Calculations on HfZrSc2Ga4Sb4 (space group I4mm) with rSCAN (remark: doubtful: it includes the strain energy of another functional's geometry) yield a mixing enthalpy with respect to I4mm HfSc₃Ga₄Sb₄ and I4mm HfZr₃Ga₄Sb₄ of 17.61 meV/atom.